DFT results

B2 ZnGd | LDA | ΔE_f: -0.35 eV atom⁻¹
Ir4GeSi (P-6m2) | LDA (remark: doubtful: it includes the strain energy of another functional's geometry) | ΔE_f: -0.15 eV atom⁻¹
Ba3Zr3In2C2 (P-4m2) | rev-vdW-DF2 | ΔE_f: 0.09 eV atom⁻¹
MnTaP2 (P-3m1) | PW91 (remark: doubtful: it includes the strain energy of another functional's geometry) | ΔE_f: -0.69 eV atom⁻¹
KNbH3 (Pm-3m) | PET-OMat-S (machine-learned potential) | ΔE_f: 0.14 eV atom⁻¹
La3Ga5MnO14 (P321) | PBE+U | ΔE_f: -2.79 eV atom⁻¹
Pt3CuAl4 (R3) | PBE | ΔE_f: -0.83 eV atom⁻¹
TlGaSSe (R3m) | PBE+D3(BJ) | ΔE_f: -0.34 eV atom⁻¹
Ge2Ga2Te5 (P-3m1) | PBEsol (remark: doubtful: it includes the strain energy of another functional's geometry) | ΔE_f: -0.10 eV atom⁻¹
ZnZr2 (I4/mmm) | PBE | ΔE_f: -0.18 eV atom⁻¹
Ga6P3As2Sb (P3m1) | PBEsol | ΔE_f: -0.27 eV atom⁻¹
SnGe2Te2Se (P1) | LDA (remark: doubtful: it includes the strain energy of another functional's geometry) | ΔE_f: -0.19 eV atom⁻¹